With r²SCAN, we obtain for Fe2AsSe3 (space group Pm) a mass of S taken up in step 1 relative to initial sample mass of 3.8 %.

Calculations on AlMgON (space group Pca21) with r²SCAN yield a shear modulus G of 84 GPa and a Young's modulus of 214 GPa.

With r²SCAN, we obtain for Bi2Ba2OSe4 (space group P21/m) a D_calc of 6.40 g/cc, an energy relative to competing phases of 33 meV/atom and a cohesive energy E_c of 3.88 eV per atom.

With r²SCAN, we obtain for ZnNi2Co (space group Fm-3m) (remark: the magnetic order is undecided) a highest magnetic moment on any atom of 2.01 Bohr magnetons, a saturation magnetic polarisation J_s of 0.66 T, an absolute spin polarisation at the Fermi level of 40 % and a ferromagnetic stabilization energy relative to the lowest competing magnetic order of 3 meV per magnetic atom.

Calculations on MnHfB4 (space group Cmmm) with r²SCAN yield a calculated E_g of 0.0 eV.

With r²SCAN+rVV10, we obtain for IrBi2O5 (space group P1) an average volume per atom of 14 Å³/atom.

With r²SCAN, we obtain for Pt2CoFe (space group P4/mmm) an E_f of -0.2 eV per atom.

Calculations on the (14-50) Fe2MnO4 surface (space group R-3) with r²SCAN+U (remark: may be polar) yield a surface energy σ of 1.0 J m-2.

Calculations on K3SmSb2 (space group I-42d) with HSEsol yield a D_calc of 3.52 g/cc and an energy relative to competing phases of 115 meV/atom.

With r²SCAN+U, we obtain for W2Fe2O9 (space group R-3c) an E_f of -1.9 eV per atom.

With r²SCAN+rVV10, we obtain for the (010) AlCdCuTe3 surface (space group Cm) a surface energy σ of 0.5 J m-2.

With G0W0@r²SCAN, we obtain for LiBC2O6 (space group C2) a calculated difference between the direct and fundamental G0W0 band gaps without excitonic effects of 0.48 eV.

With r²SCAN+U, we obtain for Cu3MnRh4O9 (space group P-6m2) (remark: the magnetic order is undecided) a highest magnetic moment on any atom of 3.00 Bohr magnetons and a saturation magnetic polarisation J_s of 0.00 T.

With r²SCAN+rVV10, we obtain for Bi2ZrO5 (space group C2) a total magnetic moment per atom of 0.0 μ_B/atom.

With r²SCAN+U, we obtain for Sr3MnO5 (space group P21/m) an average volume per atom of 14 Å³/atom.

With GGA-PBEsol, we obtain for AlFe2NbC2 (space group P63/mmc) an average volume per atom of 11 Å³/atom.